With r²SCAN, we obtain for a randomly substituted solid solution of GdGa0.375Sc0.625O3 [Pnma] a mixing energy of 6.8 meV/atom, an interaction parameter of 0.145 eV per shared site, a net spin moment of 0.00 μB/atom, a density of 7.16 g/cm³ and a volume above Vegard's law of 0.1 %.
Calculations on a randomly substituted solid solution of Cu2Cd0.75Zn0.25GeSe4 [I-42m] with r²SCAN yield a mixing energy of 1.2 meV/atom, an interaction parameter of 0.050 eV per shared site, a density of 5.62 g/cm³ and a volume above Vegard's law of 0.0 %.